With r2SCAN+rVV10//rev-vdW-DF2, we obtain for HCOOH* dissociation to HCO* + OH* on Mo(110) with 2.3 acac/nm² preadsorbed (1.75 nm² cell, acac: acetylacetonate) (remark: the same calculation in rev-vdW-DF2 missed its lab check on clean surfaces' barriers; the layer has a lower arrangement that the search missed; any barrier to entering the layer is left out) a transition-state energy relative to the gas-phase reactant of -0.80 eV.

With optB88-vdW//rev-vdW-DF2, we obtain for the reaction Ru(EtCp)2* → Ru(EtCp)* + (EtCp)* on Ru(0001) precovered with 3.8 CO per nm² (1.59 nm² cell) (remark: the same calculation in rev-vdW-DF2 missed its lab check on clean surfaces' barriers; any barrier to entering the layer is left out; the saddle is mainly another motion than the bond's breaking) a transition-state energy relative to the gas-phase reactant of -0.55 eV.

With optB88-vdW//rev-vdW-DF2, we obtain for Rh(Me-amd)(CO)$_{2}$* → Rh(CH$_{3}$NC(CH$_{3}$)NCH$_{2}$)(CO)$_{2}$* + H* over Rh(111) at 10.2 preadsorbed O per nm² (1.57 nm² cell, Me-amd: N,N'-dimethylacetamidinate) (remark: the same calculation in rev-vdW-DF2 missed its lab check on clean surfaces' barriers; any barrier to entering the layer is left out) a transition-state energy relative to the gas-phase reactant of -1.22 eV.

With RPBE//rev-vdW-DF2, we obtain for H abstraction from the hfac ligand, Ir(hfac)(CO)$_{2}$* → Ir(CF$_{3}$C(O)CC(CF$_{3}$)O)(CO)$_{2}$* + H*, on CO-covered Ir(111) (5.6 nm⁻²) (1.61 nm² cell, hfac: hexafluoroacetylacetonate) a transition-state energy relative to the gas-phase reactant of 3.08 eV.